First-principles data

Al2Pt2Ba [I4/mmm, No. 139] by OFR2 → average DOS within approximately ±0.2 eV of the Fermi level 0.440 states/eV per atom
PtAs [P6_3/mmc, No. 194], (10-10) facet, 10.1 Å thick by PBEsol (remark: doubtful) → average DOS within approximately ±0.2 eV of the Fermi level 0.527 states/eV per atom